Simulation summary

Within r2SCAN, rhombohedral CdZnSe₂ (space group R3m) (ε_biax = -2% in the (0001) plane) is found to have an average volume per atom of 25 Å3/atom.
monoclinic Ag₂CdSiSeTe₃ (space group Cm) was studied in r2SCAN0+SOC, where its calculated energy gap equals 1.9 eV.